Crystal; Space group; System; Theory; Surface energy γ [J m-2]
Ti3C2O; C2/m; (010) surface, 13.6 Å film; r2SCAN+D3(BJ)-ATM; 2.89